Simulation summary

| formula | case | functional | remark | reaction barrier referenced to the separately adsorbed reactants [eV] |
|---|---|---|---|---|
| reaction of adsorbed MoBr4 with adsorbed Al to give adsorbed MoBr3 and adsorbed AlBr on Mo(110) pre-covered with 14.3 Al atoms per nm² | slab area 1.12 × 10⁻¹⁴ cm² per cell | rev-vdW-DF2 | this method missed its lab check on clean surfaces' barriers; it may split as it lands | 0.41 |
| reaction Ru(dmpd)2* + O* → Ru(CH3C(CH)CHC(CH2)CH3)(dmpd)* + OH* on Ru(10-15) precovered with 5.9 O per nm² | 1.69 nm² cell, dmpd: 2,4-dimethylpentadienyl | r2SCAN+rVV10//rev-vdW-DF2 | the same calculation in rev-vdW-DF2 missed its lab check on clean surfaces' barriers; the layer rearranges into a higher form than its reference, and a lower one may exist; the search may have missed a lower arrangement of the layer | 1.77 |
| reaction of adsorbed RhCl(CO)2 with adsorbed B to give adsorbed Rh(CO)2 and adsorbed BCl on Rh(211) pre-covered with 10.3 B atoms per nm² | slab area 1.07 × 10⁻¹⁴ cm² per cell | RPBE//rev-vdW-DF2 | it may split as it lands; the surface itself rearranges | 0.85 |
| the reaction Zr(C2H5)Cl3* + H* → ZrCl3* + C2H6* on Al-terminated D023-ZrAl3(110) | - | optB88-vdW//rev-vdW-DF2 | the same calculation in rev-vdW-DF2 missed its lab check; the saddle is only one stage's, and another may be higher; DFT didn't follow the whole path | 0.81 |
| the reaction Ir(cod)(Cp)* + O* → Ir(cyclo[CCHCHCHCH])(cod)* + OH* on Ir(100) | cod: 1,5-cyclooctadiene | rev-vdW-DF2 | this method missed its lab check; a lower minimum lies just before the saddle | 0.41 |
| the reaction NH* + O* → OH* + N* on Pt(111) | - | r2SCAN+rVV10//rev-vdW-DF2 | the same calculation in rev-vdW-DF2 missed its lab check | 1.74 |
| surface step Ti(CH3)Cl3* + H* → TiCl3* + CH4* on the Si/Ti-terminated (131) surface of C54 TiSi2, indexed with a < b < c | - | optB88-vdW//rev-vdW-DF2 | the same calculation in rev-vdW-DF2 missed its lab check | 0.79 |
| reaction Hf(NH)F* + H* → Hf(NH)* + HF* on the Hf/N-terminated HfN(100) surface | - | rev-vdW-DF2 | this method missed its lab check; freeing the products takes more than this barrier; the path's real top is probably higher; a lower minimum lies just before the saddle; only an estimate, as no saddle converged; a reactant or product has no intact minimum | 2.97 |
| the reaction SiH4* + I* → SiH3* + HI* on Si-terminated hexagonal MoSi2(10-11) | - | RPBE//rev-vdW-DF2 | the surface itself rearranges; only an estimate, as no saddle converged | 1.56 |
| reaction Cu(hfac)(vtms)* + O* → Cu(vtms)* + CF3C(O)2CHC(CF3)O* on Cu(111) | hfac: hexafluoroacetylacetonate, vtms: vinyltrimethylsilane, SiC5H12 | r2SCAN+rVV10//rev-vdW-DF2 | the same calculation in rev-vdW-DF2 missed its lab check; only an estimate, as no saddle converged | 0.61 |
| the reaction Cu(C2H5)* + H* → Cu* + C2H6* on Al/Cu-terminated θ-CuAl2(101) | - | r2SCAN+rVV10//rev-vdW-DF2 | the same calculation in rev-vdW-DF2 missed its lab check | 1.27 |